Computed values

Rh3Co4(11-20) (space group R3m), 3.9-Å-thick slab by r2SCAN meta-GGA -> electronic DOS in a window of about ±0.2 eV centered on the Fermi energy 1.036 states/eV per atom, spin polarization near the Fermi level -55.26 %, largest single-site spin moment (m_max) 2.279 μ_B
Zr6SiSb2 (space group P-62m) by r2SCAN meta-GGA -> ΔH_f -0.82 eV atom⁻¹
Au6Ag2Ge (space group Cmmm), (010) surface, 7.0 Å film by HSE06 hybrid DFT (remark: doubtful: it includes the strain energy of another functional's geometry) -> surface energy per unit area 0.90 J m-2
LuNbO4 (space group C2/m) by DFT (PBEsol) -> average volume per atom 14.6 Å³ per atom
MnFeSi2 (space group P4/mmm), neutral manganese-on-silicon antisite (Mn(Si)), vs. pure elements, 32 atoms/cell by DFT (PBEsol) -> E_f 0.37 eV
alpha-RhBi2(001), 6.2-Å-thick slab by r2SCAN+D3(BJ)-ATM -> electronic DOS in a window of about ±0.2 eV centered on the Fermi energy 0.396 states/eV per atom
sudovikovite (PtSe2), iridium at the platinum position (Ir(Pt)), 1 of 18 replaced by vdW-DF-cx -> electronic DOS in a window of about ±0.4 eV centered on the Fermi energy 0.235 states/eV per atom
Ca3Mg7Ag4 (space group C2/m) by r2SCAN meta-GGA -> a 16.79 angstrom, unit-cell edge length b 4.544 angstrom, unit cell dimension c 10.56 angstrom
TiSnS4(110) (space group Imma), 10.0-Å-thick slab by r2SCAN meta-GGA -> mean nearest-neighbour (NN) spacing 2.383 angstrom, slab thickness between the outermost nuclei 8.362 angstrom, shortest interatomic distance d_min 2.288 angstrom
TiNb2 (space group I4/mmm) by optB88-vdW -> electronic DOS in a window of about ±0.2 eV centered on the Fermi energy 1.829 states/eV per atom, average v_F 3.082 10⁵ m/s
Pt5AgSi (space group P4/mmm) by rMS-RPBEl -> electronic DOS in a window of about ±0.4 eV centered on the Fermi energy 0.725 states/eV per atom
BaSrAl4S4Se4 (space group C222) by mBJ -> electron effective mass m* 0.64 m_0